Computed values

r2SCAN gives the (111) surface of Ni2NbSn (Fm-3m) (no spin) a surface energy of 1.48 J/m^2.
r2SCAN+rVV10 predicts that the (100) surface of InAl3Sb4 (P-43m) has a surface energy of 0.93 J/m^2.
r2SCAN predicts that the (101̄0) face of hexagonal Sr₂Th₃Sn₃C (P6₃/mcm) has a surface energy of 0.88 J/m^2.
r2SCAN gives the (101̄1) face of rhombohedral Y₆Ni₂₃ (R3m) a surface energy of 1.89 J/m^2.
r2SCAN+U predicts that the (201) face of monoclinic Cs₂CrO₄ (C2/m) (nonmagnetic calculation) has a surface energy of 0.16 J/m^2.
r2SCAN gives the (02-21) surface of LiTaWO6 (R3) a surface energy of 1.10 J/m^2.
r2SCAN+U+rVV10 predicts that the (010) face of triclinic Na₂Co₅O₁₀ (P1) has a surface energy of 0.64 J/m^2.
r2SCAN gives the (010) face of orthorhombic KCuZrS₃ (Cmcm) a surface energy of 0.33 J/m^2.
r2SCAN gives the (101̄2) face of hexagonal Hf₂TaW₃ (P6₃/mmc) a surface energy of 3.03 J/m^2.
r2SCAN gives the (131) face of orthorhombic Zr₄GeN₂ (Cmcm) a surface energy of 1.72 J/m^2.
r2SCAN predicts that the (202̄1) face of hexagonal ordered In₁.₂₅Ga₀.₇₅O₃ (P6₃/mmc) has a surface energy of 1.48 J/m^2.
r2SCAN gives the (11-2) surface of Sc5ZrN4 (C2/m) a surface energy of 1.35 J/m^2.
r2SCAN predicts that the (100) surface of Ca3AuN (Pm-3m) has a surface energy of 0.69 J/m^2.
r2SCAN predicts that the (133) surface of GaAs3O9 (Cc) (remark: perhaps lowered by a distortion) has a surface energy of 0.95 J/m^2.
r2SCAN+rVV10 gives the (0001) surface of KNaLi4Sb2 (R-3m) a surface energy of 0.40 J/m^2.
r2SCAN predicts that the (101) face of orthorhombic YPt₂Cu₇Au₃ (Imm2) has a surface energy of 1.41 J/m^2.
r2SCAN+D4 predicts that the (001) surface of ScTe3 (P21/m) has a surface energy of 0.14 J/m^2.
r2SCAN gives the (01-12) surface of Al3RuO6 (R3) a surface energy of 1.68 J/m^2.
r2SCAN+U+rVV10 gives the (310) surface of LaCuO3 (Pm-3m) a surface energy of 1.67 J/m^2.
r2SCAN+rVV10 gives the (001) face of tetragonal LiBa₂ScSi₂ (P4̄m2) a surface energy of 0.40 J/m^2.
r2SCAN predicts that the (110) surface of Mn8Co13Sb8 (F-43m) has a surface energy of 1.43 J/m^2.
r2SCAN predicts that the (022̄1) face of rhombohedral Ru₃IrGaGe₃ (R3) has a surface energy of 1.89 J/m^2.
r2SCAN+rVV10 gives the (121) face of orthorhombic Na₂CdTe₂ (Ibam) a surface energy of 0.38 J/m^2.
r2SCAN gives the (111) surface of TaW2Pd (P42/mmc) a surface energy of 2.71 J/m^2.